At the r2SCAN+rVV10 level, polar orthorhombic Hf₀.₅Zr₀.₅O₂ (space group Pca2₁) ((011)-oriented film at -3% epitaxial strain, biaxial, one Hf₁₆Zr₁₆O₆₄ special quasirandom structure, uniform switching through the t-phase) (remark: this method missed its lab check; real films switch at far lower fields) shows an intrinsic coercive field for forward switching, from the steepest slope of the energy path of 12.5 MV/cm and a backward intrinsic coercive field (maximum-slope estimate from the switching path) of 13.8 MV/cm.

At the DFT (LDA) level, polar orthorhombic (Pca21) HfO2 with Ba on 6.25% of the cation sites and Mo on 6.25% of the cation sites (stress-free, one quasi-random Hf28Ba2Mo2O64 cell, uniform polarization reversal with oxygen crossing the cation planes, through Pbcm) (remark: the same calculation in r2SCAN+rVV10 missed its lab check; real films switch at far lower fields) shows an intrinsic coercive field for forward switching, from the steepest slope of the energy path of 16.2 MV/cm and a backward intrinsic coercive field (maximum-slope estimate from the switching path) of 15.7 MV/cm.

According to DFT (LDA), vacancy-compensated Y-doped Pca2₁ HfO₂, Y on 6.25% of cation sites and vacancies on 1.56% of O sites (film orientation (001), biaxial strain -1%, one Hf₃₀Y₂O₆₃ SQS, switching path: uniform, via Pbcm, oxygen through the cation planes) (remark: the same calculation in r2SCAN+rVV10 missed its lab check; real films switch at far lower fields) has an intrinsic coercive field for forward switching, from the steepest slope of the energy path of 21.3 MV/cm and a backward intrinsic coercive field (maximum-slope estimate from the switching path) of 22.4 MV/cm.

According to DFT (LDA), vacancy-compensated Ga-doped Pca2₁ ZrO₂, Ga on 6.25% of cation sites and vacancies on 1.56% of O sites ((001)-oriented film at -3% epitaxial strain, biaxial, one Zr₃₀Ga₂O₆₃ special quasirandom structure, uniform switching through the t-phase) (remark: the same calculation in r2SCAN+rVV10 missed its lab check; real films switch at far lower fields) has an intrinsic coercive field for forward switching, from the steepest slope of the energy path of 13.6 MV/cm and a backward intrinsic coercive field (maximum-slope estimate from the switching path) of 8.9 MV/cm.

At the DFT (LDA) level, polar orthorhombic (Pca21) HfO₂ with Se on 3.12% of the anion sites (stress-free Hf₃₂O₆₂Se₂ supercell, uniform polarization switching through the Pbcm phase, oxygen passing through the cation planes) (remark: the same calculation in r2SCAN+rVV10 missed its lab check; real films switch at far lower fields) shows an intrinsic coercive field for forward switching, from the steepest slope of the energy path of 13.8 MV/cm and a backward intrinsic coercive field (maximum-slope estimate from the switching path) of 13.7 MV/cm.

At the r2SCAN+rVV10 level, the polar Pca2₁ phase of ZrO₂ with 3.12 cat.% La and Cl on 1.56% of anion sites (at zero stress, one Zr₃₁LaO₆₃Cl SQS realization, spatially uniform switching, roles of polar and spacer layers exchanged) (remark: this method missed its lab check; another path to the same state is lower; real films switch at far lower fields) shows an intrinsic coercive field for forward switching, from the steepest slope of the energy path of 13.4 MV/cm and a backward intrinsic coercive field (maximum-slope estimate from the switching path) of 10.0 MV/cm.

At the DFT-r2SCAN level, polar orthorhombic (Pca21) Hf0.75Zr0.25O2 with Ga on 6.25% of the cation sites and compensating vacancies on 1.56% of the O sites (stress-free, one quasi-random Hf23Zr7Ga2O63 cell, uniform polarization reversal with the polar and spacer layers swapping roles) (remark: the same calculation in r2SCAN+rVV10 missed its lab check; another path to the same state is lower; real films switch at far lower fields) shows an intrinsic coercive field for forward switching, from the steepest slope of the energy path of 11.5 MV/cm and a backward intrinsic coercive field (maximum-slope estimate from the switching path) of 8.9 MV/cm.

According to r2SCAN+rVV10, polar orthorhombic (Pca21) HfO2 with Sc on 12.5% of the cation sites and compensating vacancies on 3.12% of the O sites ((111) film at +2% biaxial strain, one quasi-random Hf28Sc4O62 cell, uniform polarization reversal with the polar and spacer layers swapping roles) (remark: this method missed its lab check; real films switch at far lower fields) has an intrinsic coercive field for forward switching, from the steepest slope of the energy path of 8.5 MV/cm and a backward intrinsic coercive field (maximum-slope estimate from the switching path) of 9.3 MV/cm.

According to r2SCAN+rVV10, (Mg, Ti)-codoped w-AlN with Mg on 16.7% and Ti on 16.7% of cation sites (biaxially strained (-1%) (0001) film, single Al₃₂Mg₈Ti₈N₄₈ SQS, coherent polarization reversal through the layered hexagonal phase) (remark: this method missed its lab check; real films switch at far lower fields) has an intrinsic coercive field for forward switching, from the steepest slope of the energy path of 30.0 MV/cm and a backward intrinsic coercive field (maximum-slope estimate from the switching path) of 29.3 MV/cm.

At the DFT-r2SCAN level, Pca2₁ HfO₂ with Sr on 3.12% and Ta on 6.25% of the cation sites (stress-free, single Hf₂₉Ta₂SrO₆₄ special quasirandom structure, collective polarization reversal through the nonpolar tetragonal intermediate) (remark: the same calculation in r2SCAN+rVV10 missed its lab check; real films switch at far lower fields) shows an intrinsic coercive field for forward switching, from the steepest slope of the energy path of 15.2 MV/cm and a backward intrinsic coercive field (maximum-slope estimate from the switching path) of 14.7 MV/cm.

According to DFT-PBEsol, vacancy-compensated Zn-doped Pca2₁ ZrO₂, Zn on 3.12% of cation sites and vacancies on 1.56% of O sites ((001) film, -2% biaxial strain, Zr₃₁ZnO₆₃ SQS cell, homogeneous polarization switching with polar and spacer layers interchanged) (remark: the same calculation in r2SCAN+rVV10 missed its lab check; real films switch at far lower fields) has an intrinsic coercive field for forward switching, from the steepest slope of the energy path of 9.0 MV/cm and a backward intrinsic coercive field (maximum-slope estimate from the switching path) of 6.9 MV/cm.